Q: What does HSE give for ordered In0.5Al0.5As [R3m]?
A: The calculated band gap is 1.33 eV.

Q: What does r²SCAN+rVV10 give for Mg2 Sn1 Zr1 [P4/nmm]?
A: The calculated band gap is 0.00 eV.

Q: What does DD-RSH-CAM with spin-orbit coupling give for stannite CuZn2GaSe4 [I-42m]?
A: The calculated band gap is 2.38 eV.

Q: What does DD-r²SCANH with spin-orbit coupling give for ordered Mg0.2Zn0.8Te [P3m1]?
A: The calculated band gap is 2.28 eV.